DFT results

Calculations on ordered GaI0.5Cl0.5Br2 in P1 with GW (G0W0 from PBE) yield a theoretical Eg of 3.61 eV.